Ta2WSi2 (P4/mbm) by r2SCAN-L -> calculated band gap 0.0 eV
SnW2MoS8 (Pmm2), arsenic-for-sulfur substitution (As_S) (next to 1 Mo and 2 W), 1-in-16 replacement by r2SCAN -> average DOS within approximately ±0.4 eV of the Fermi level 0.294 states/eV per atom
fcc Ni, (311) surface plane, 11.5 Å thick film by LDA -> net spin moment 0.6 Bohr magnetons per atom
Hf5Ga2Sb (Fmmm) by r2SCAN -> lattice constant a 10.12 angstrom, b-axis length 10.12 angstrom, c-axis lattice parameter 12.47 angstrom